Computed values

Yb$_{2}$NaKSe$_{4}$ [P-6m2], 1/1 SL / r2SCAN-L / CBM effective mass: 0.55 mₑ